Simulation summary

Calculations on dissolved Bi in NbN (P-6m2) (rich limits set by the pure elements or spontaneous vacancies, ignoring other compounds) with PBEsol on r2SCAN geometries (remark: the same calculation in r2SCAN missed its lab check; this route is in doubt) yield a Nb-rich equilibrium activation enthalpy of diffusion via V_N, with its most stable site as the zero of energy of 8.52 eV and an activation energy for N-vacancy-mediated diffusion at equilibrium under N-rich conditions, referenced to the most stable site of 16.51 eV. Calculations on Pd impurity in ZrN (zirconium mononitride) (Fm3̄m) (Δμi ≤ 0 and vacancy E_f ≥ 0 as the only bounds on the rich limits, no limits from other compounds) with PBEsol on r2SCAN geometries (remark: the same calculation in r2SCAN missed its lab check) yield a Zr-rich equilibrium activation enthalpy of diffusion via V_N, with its most stable site as the zero of energy of 3.37 eV and an activation energy for N-vacancy-mediated diffusion at equilibrium under N-rich conditions, referenced to the most stable site of 10.62 eV.